Formula; System; Functional; Remark; Hole capture barrier from Marcus theory (initial charge state -2) [eV]
Ge; C-vacancy complex, M_tot = 1 μ_B at q = -1, M_tot = 2 μ_B at q = -2; DD-r2SCAN; "the spin is unsure; other motions may carry the capture; depends on the cell's size; such barriers missed their lab check, and real ones can be far lower"; 0.55